Relaxed structures from a DFT study of MgZnO2 (Pmc21) with H on 1.56% of the O sites (6.6×10²⁰ cm⁻³); ordered alloy, periodic array of neutral dopants, site beside 2 Mg and 2 Zn, at the undoped r2SCAN lattice

They can include metastable forms, forms that only their symmetry keeps from distorting, and reference structures, such as a clean host or a free molecule. Many lattices were held, and may come from another functional.

A doped cell (1 H, 32 Mg, 63 O and 32 Zn atoms), relaxed in r2SCAN on the undoped crystal's lattice:
128
Lattice="6.5291 0 10.3053 6.5291 0 -10.3053 6.5291 11.228 0" pbc="T T T"
Mg 13.058 10.131 -7.766
Zn 8.198 1.899 -7.739
Mg 9.787 4.659 -7.719
Zn 11.412 7.462 -7.715
H 6.529 1.055 -7.192
O 8.146 3.736 -7.13
O 9.782 6.526 -7.113
O 11.418 9.372 -7.13
Mg 9.805 0.954 -5.156
Zn 11.43 3.748 -5.157
Zn 8.167 3.772 -5.128
Mg 9.792 6.574 -5.141
Mg 13.058 6.569 -5.143
Zn 11.405 9.348 -5.133
Zn 14.712 9.348 -5.133
Mg 6.529 0.977 -4.894
O 4.875 1.876 -4.572
O 8.183 1.876 -4.572
O 8.162 7.479 -4.558
O 11.426 7.474 -4.559
O 9.789 10.318 -4.55
O 13.058 10.311 -4.57
O 6.529 4.703 -4.536
O 9.801 4.702 -4.543
Zn 11.434 1.873 -2.595
Mg 6.529 4.667 -2.56
Mg 9.8 4.664 -2.57
Mg 13.058 4.657 -2.578
Zn 8.159 7.483 -2.568
Zn 11.422 7.473 -2.564
Zn 14.694 7.473 -2.564
Mg 13.058 10.24 -2.572
Mg 9.785 10.271 -2.578
Mg 16.331 10.271 -2.578
Zn 4.86 1.886 -2.547
Zn 8.198 1.886 -2.547
O 3.248 0.915 -1.97
O 6.529 0.916 -2.045
O 9.81 0.915 -1.97
O 11.428 3.747 -1.984
O 4.893 3.76 -1.984
O 8.165 3.76 -1.984
O 6.529 6.535 -1.959
O 9.79 6.53 -1.961
O 13.058 6.525 -1.968
O 8.155 9.371 -1.988
O 11.417 9.365 -1.997
O 14.699 9.365 -1.997
Mg 3.255 0.951 -0.001
Mg 6.529 0.956 -0.044
Mg 9.803 0.951 -0.001
Mg 13.058 0.951 -0.034
Zn 11.431 3.749 -0.003
Zn 14.686 3.749 -0.003
Zn 4.895 3.752 0.013
Zn 8.163 3.752 0.013
Mg 6.529 6.573 0.011
Mg 9.793 6.568 0.01
Mg 13.058 6.568 0.002
Mg 16.324 6.568 0.01
Zn 8.169 9.354 -0.01
Zn 11.423 9.354 -0.004
Zn 14.693 9.354 -0.004
Zn 17.948 9.354 -0.01
O 1.612 1.85 0.613
O 11.446 1.85 0.613
O 4.895 1.853 0.569
O 8.164 1.853 0.569
O 3.256 4.692 0.616
O 6.529 4.7 0.611
O 9.802 4.692 0.616
O 13.058 4.694 0.614
O 4.897 7.481 0.603
O 8.161 7.481 0.603
O 11.426 7.474 0.59
O 14.69 7.474 0.59
O 6.529 10.328 0.619
O 9.789 10.312 0.603
O 13.058 10.319 0.578
O 16.327 10.312 0.603
Zn 4.903 1.867 2.56
Zn 8.155 1.867 2.56
Zn 11.39 1.899 2.567
Mg 6.529 4.657 2.582
Mg 9.8 4.659 2.586
Mg 13.058 4.671 2.58
Zn 8.175 7.462 2.591
Zn 11.433 7.487 2.579
Zn 14.683 7.487 2.579
Mg 9.801 10.264 2.569
Mg 13.058 10.274 2.554
Mg 16.315 10.264 2.569
O 3.232 0.913 3.173
O 6.529 0.915 3.167
O 9.826 0.913 3.173
O 4.89 3.746 3.156
O 8.168 3.746 3.156
O 11.441 3.736 3.175
O 6.529 6.534 3.188
O 9.805 6.526 3.193
O 13.058 6.53 3.193
O 8.169 9.372 3.176
O 11.43 9.373 3.157
O 14.686 9.373 3.157
Mg 6.529 0.953 5.14
Mg 9.782 0.954 5.15
Zn 8.157 3.748 5.149
Zn 11.432 9.357 5.148
Zn 14.684 9.357 5.148
Zn 11.42 3.772 5.177
Mg 9.796 6.574 5.165
Mg 13.058 6.578 5.164
O 4.901 1.862 5.725
O 8.158 1.862 5.725
O 8.161 7.474 5.746
O 11.425 7.479 5.747
O 13.058 10.315 5.748
O 6.529 4.696 5.757
O 9.786 4.702 5.763
O 9.799 10.318 5.755
Zn 8.153 1.873 7.71
Mg 9.787 4.664 7.736
Zn 11.428 7.483 7.737
Mg 13.058 10.27 7.713
O 6.529 0.914 8.317
O 8.159 3.747 8.321
O 9.797 6.53 8.345
O 11.432 9.371 8.317

A doped cell (1 H, 32 Mg, 63 O and 32 Zn atoms), relaxed in r2SCAN on the undoped crystal's lattice:
128
Lattice="6.5291 0 10.3053 6.5291 0 -10.3053 6.5291 11.228 0" pbc="T T T"
Mg 9.807 4.67 -7.711
Zn 11.433 7.484 -7.716
Mg 13.06 10.255 -7.717
Zn 8.161 1.886 -7.546
O 6.535 0.924 -7.155
O 8.161 3.761 -7.153
O 9.795 6.534 -7.124
O 11.423 9.371 -7.141
Mg 9.797 6.579 -5.15
Mg 6.514 0.946 -5.15
Mg 9.808 0.946 -5.15
Zn 8.161 3.769 -5.121
Zn 11.441 3.751 -5.147
Mg 13.061 6.568 -5.141
Zn 14.69 9.349 -5.135
Zn 11.421 9.353 -5.148
O 4.888 1.859 -4.576
O 8.161 1.86 -4.61
O 6.521 4.701 -4.557
O 9.801 4.701 -4.557
O 8.161 7.477 -4.57
O 11.43 7.475 -4.557
O 13.054 10.312 -4.553
O 9.791 10.316 -4.549
Zn 4.9 1.873 -2.591
Zn 8.161 1.868 -2.596
Zn 11.422 1.873 -2.591
Mg 6.525 4.665 -2.581
Mg 9.798 4.665 -2.581
Mg 13.063 4.655 -2.567
Zn 8.161 7.482 -2.581
Zn 11.432 7.482 -2.566
Zn 14.69 7.478 -2.557
Mg 9.791 10.267 -2.585
Mg 13.057 10.268 -2.578
Mg 16.324 10.268 -2.578
O 3.251 0.92 -1.954
O 6.526 0.919 -1.983
O 9.797 0.919 -1.983
O 4.894 3.749 -1.991
O 11.429 3.749 -1.991
O 8.161 3.752 -2.011
O 6.529 6.533 -1.972
O 9.794 6.533 -1.972
O 13.059 6.519 -1.953
O 8.161 9.369 -1.987
O 11.421 9.373 -1.981
O 14.69 9.368 -1.99
Mg 3.366 0.905 -0.024
Mg 12.956 0.905 -0.024
Mg 6.543 0.959 -0.009
Mg 9.78 0.959 -0.009
Zn 4.917 3.757 -0.008
Zn 8.161 3.753 -0.017
Zn 11.406 3.757 -0.008
Zn 14.69 3.768 0.017
Mg 6.533 6.574 -0.002
Mg 9.79 6.574 -0.002
Mg 13.056 6.564 0.016
Mg 16.325 6.564 0.016
Zn 8.161 9.339 -0.006
Zn 11.432 9.346 0.005
Zn 17.949 9.346 0.005
Zn 14.69 9.353 0
O 4.903 1.871 0.59
O 8.161 1.872 0.578
O 11.42 1.871 0.59
H 1.632 1.994 0.615
O 3.254 4.668 0.617
O 6.532 4.703 0.602
O 9.791 4.703 0.602
O 13.068 4.668 0.617
O 4.9 7.47 0.596
O 8.161 7.475 0.598
O 11.423 7.47 0.596
O 14.69 7.468 0.591
O 6.545 10.32 0.617
O 9.778 10.32 0.617
O 13.054 10.317 0.597
O 16.327 10.317 0.597
Zn 4.925 1.881 2.585
Zn 8.161 1.874 2.566
Zn 11.397 1.881 2.585
Mg 6.534 4.665 2.574
Mg 9.788 4.665 2.574
Mg 13.045 4.67 2.595
Zn 8.161 7.479 2.591
Zn 11.419 7.484 2.589
Zn 14.69 7.488 2.583
Mg 9.792 10.255 2.589
Mg 13.06 10.269 2.569
Mg 16.321 10.269 2.569
O 3.259 0.924 3.151
O 6.533 0.913 3.172
O 9.79 0.913 3.172
O 4.903 3.755 3.165
O 8.161 3.752 3.157
O 11.42 3.755 3.165
O 6.53 6.528 3.193
O 9.793 6.528 3.193
O 13.057 6.534 3.181
O 8.161 9.366 3.176
O 11.429 9.371 3.164
O 14.69 9.371 3.158
Mg 6.535 0.95 5.14
Mg 9.788 0.95 5.14
Zn 8.161 3.749 5.14
Zn 14.69 9.359 5.147
Zn 11.411 3.751 5.158
Mg 9.79 6.568 5.165
Mg 13.054 6.579 5.155
Zn 11.431 9.353 5.158
O 4.906 1.859 5.729
O 8.161 1.862 5.732
O 11.422 7.475 5.748
O 6.539 4.694 5.772
O 9.783 4.694 5.772
O 8.161 7.471 5.757
O 9.797 10.312 5.753
O 13.061 10.316 5.757
Zn 8.161 1.865 7.697
Mg 9.789 4.655 7.739
Zn 11.42 7.482 7.739
Mg 13.061 10.267 7.721
O 11.431 9.373 8.324
O 6.543 0.92 8.351
O 8.161 3.726 8.364
O 9.793 6.519 8.352
